DFT results

The (001) face of NiPt$_{3}$Fe$_{2}$ (P2/m, No. 10) (6.6 Å slab) was studied in DFT-PBE, where its average nearest-neighbour interatomic distance equals 2.630 angstrom, its distance between the top and bottom atomic planes of the slab equals 4.352 angstrom and its smallest interatomic separation equals 2.621 angstrom.
ordered Cd$_{0.5}$Zn$_{0.5}$Se$_{0.25}$S$_{0.75}$ (Fmm2, No. 42) was studied in DFT-PBEsol, where its average distance between Se and its 4 nearest neighbours equals 2.527 angstrom.
The (100) face of FeSbAs (Pmn2$_{1}$, No. 31) (4.6 Å slab) was studied in DFT-PBE (remark: doubtful), where its work function φ equals 4.42 eV.
Within PBE+D3(BJ), Ge substituting for Si in beta-Si3N4 (P63/m) (1 in 12) is found to have a theoretical width of the largest electronic gap close to E$_{F}$ of 3.995 eV and a theoretical energy gap between occupied and unoccupied states of 3.995 eV. Experiment gives undoped Si3N4 (amorphous) a band gap of 5.0 eV (stoichiometric).
Within PBE+D3, the (110) surface of MgCdSe2 (I-42d) (8.5 Å film) (remark: doubtful: it includes the strain energy of another functional's geometry) is found to have a surface formation energy of 0.53 J/m².
ordered CuI$_{0.25}$Br$_{0.75}$ (P$\bar{4}$3m, No. 215) was studied in GFN1-xTB (tight binding), where its bulk modulus B equals 51 GPa.
Within DFT-PBEsol, a film with its surfaces parallel to the (010) planes of NiZr (thickness ~15 Å, Ti replacing the outermost Zr atoms) is found to have an electronic DOS in a window of about ±0.2 eV centered on the Fermi energy of 1.030 states/eV per atom.
Within rVV10, an atomically thin sheet of WSeTe (P$\bar{3}$m1, No. 164) (2 layers thick) is found to have an average nearest-neighbour interatomic distance of 2.645 angstrom, a thickness d from the bottommost to the topmost atom of 10.23 angstrom and a mean spacing of neighbouring layers of 6.614 angstrom.
Phosphorus on the tellurium site (P$_{\mathrm{Te}}$) (3-fold site) in a sheet of Sb$_{2}$Te$_{3}$ (doped with 8.33% phosphorus) was studied in DFT-PBE, where its thickness d from the bottommost to the topmost atom equals 7.516 angstrom, its average distance from the impurity site to the 3 nearest atoms equals 2.654 angstrom and its relative change in area per atom equals -2.989 %.
Within DFT-PBEsol, ordered HfSi$_{0.25}$Ge$_{0.75}$O$_{4}$ (P$\bar{4}$3m, No. 215) is found to have an electron band mass of 0.73 m₀.
A neutral mercury-on-lithium antisite defect (Hg$_{\mathrm{Li}}$) in Hg$_{3}$Li (P6$_{3}$/mmc, No. 194) (24-atom supercell, Hg-rich conditions) was studied in DFT (r2SCAN), where its formation enthalpy equals 0.38 eV.
An atomically thin sheet of WS$_{2}$ (P6$_{3}$/mmc, No. 194) (4 layers thick) was studied in PET-OMAD-S+D3(BJ) (machine-learned potential), where its energy of cleavage equals 0.96 J/m².